DFT results

At the HISS level, an O vacancy with added N near the interface of monoclinic HfO2(001) on amorphous SiO2 (0.6 Å into the amorphous SiO2 from interface 1) (remark: one site in one model; includes a wider rearrangement of the stack; not checked against measurements) shows a binding energy (positive if bound) relative to a free N atom (Fermi level at the VBM of monoclinic HfO2) of 2.96 eV.